Simulation summary

crystal & symmetry & system & functional & remark & result \\
\hline
Li3NpS4 & Fmmm & - & HSE06 hybrid DFT & doubtful & computed electronic band gap 0.81 eV \\
C10H18 & P2_1/c, No. 14 & at a pressure of 0.5 GPa & TM & doubtful & hole conductivity effective mass (directional harmonic mean) 2.705 mₑ \\
CaB4O7 & Cmcm & - & DFT (PBEsol) & - & electron effective mass m* 0.73 mₑ \\
Mo3MnSe8 & R-3m, No. 166 & fixed Cr3MnSe8 cell & HSE06 hybrid DFT & doubtful & magnetic moment 0.07 μ_B/atom \\
CsCl-type HfIr & - & - & DFT-LDA & - & mean density of states in a window of roughly ±0.2 eV centred on EF 0.863 states/eV per atom; average band velocity magnitude at EF 6.101 10⁵ m/s \\
WMoS2Te2 & R3m & - & PBEsol+DMFT & - & largest local d moment surviving at long times in the paramagnet 0.000 μB; largest instantaneous d-shell magnetic moment 1.765 μB \\
Pb2BiTaO6 & P4/mmm, No. 123 & at a pressure of 2 GPa & r2SCAN meta-GGA & - & dilatation ΔV/V -1.540 % \\
Pb2Zn3SeTe4 & Immm, No. 71 & fixed Pb2Cd3SeTe4 cell & DFT (PBEsol) & - & mean density of states in a window of roughly ±0.2 eV centred on EF 0.279 states/eV per atom \\
CdSO4 & C2/c & - & HSE06 hybrid DFT & - & computed electronic band gap 4.92 eV \\
KLaP & Imm2, No. 44 & at a pressure of 6 GPa & DFT (PBEsol) & - & computed electronic band gap 0.00 eV \\
Fe3In & Fm-3m & - & r2SCAN meta-GGA & - & magnetic moment 2.02 μ_B/atom \\
Mg2Sn2SiO8 & C2/m, No. 12 & - & MACE-MPA-0 (machine-learned potential) & - & shear modulus (VRH average) 44.90 GPa; VRH Young's modulus 117.9 GPa; Hill-averaged Poisson ratio 0.313; polycrystalline longitudinal elastic wave velocity vl 5.864 km s⁻¹; aggregate shear-wave velocity VS 3.059 km s⁻¹; ΘD (elastic) 447.9 K \\
Na2PbI4 & Imma & Imma order with 62% unlike pairs & DFT (PBEsol) & - & formation energy from the elements -1.11 eV per atom \\
WMoSSe3 & C2/m & - & GFN1-xTB (tight binding) & - & hole conductivity effective mass (directional harmonic mean) 1.487 mₑ \\
HfScIr2 & P4/mmm, No. 123 & - & HSE06 hybrid DFT & - & mean density of states in a window of roughly ±0.4 eV centred on EF 0.579 states/eV per atom \\
MnPdPtO6 & P-31c & no spin & r2SCAN+rVV10 & - & cell volume per atom 10.9 Å^3/atom \\
BaSr3O3 & Imm2, No. 44 & ε_biax = +1% in the (001) plane, all other strains zero & DFT (PBEsol) & - & computed electronic band gap 0.23 eV \\
PdAl3Bi3 & I4mm, No. 107 & fixed PdIn3Bi3 cell & r2SCAN meta-GGA & - & computed electronic band gap 0.00 eV \\
Pd2NiPtGe2 & P-4m2 & - & SG4 & - & cell volume per atom 14.4 Å^3/atom \\
ScCr4C4 & I4/m, No. 87 & - & MS2 & - & mean density of states in a window of roughly ±0.2 eV centred on EF 0.749 states/eV per atom \\
MnIrCoSn & F-43m, No. 216 & under uniaxial strain of +2% in the [110] direction & r2SCAN meta-GGA & - & mean density of states in a window of roughly ±0.2 eV centred on EF 0.277 states/eV per atom; average band velocity magnitude at EF 6.406 10⁵ m/s; spin polarisation of the electronic states near the Fermi level 57.51 %; largest local magnetic moment (spin contribution) 3.660 μB \\
SO3 & P2_1/c, No. 14 & ε_biax = +2% in the (001) plane & rev-vdW-DF2 & - & median optical transition energy E_med 10.08 eV; E(ε) − E(0) 0.754 meV per atom; ⟨σ∥⟩ (tension positive) 0.862 GPa \\
Sc2FeGe4Sn2 & I4/mmm, No. 139 & - & DFT (PBEsol) & without LO-TO splitting & highest Γ-point phonon frequency 257 cm-1 \\
Sc4TiCd5 & P4/mmm, No. 123 & ε_biax = +1% in the (110) plane, all other strains zero & r2SCAN meta-GGA & doubtful & E(ε) − E(0) 2.462 meV per atom; ⟨σ∥⟩ (tension positive) 1.785 GPa \\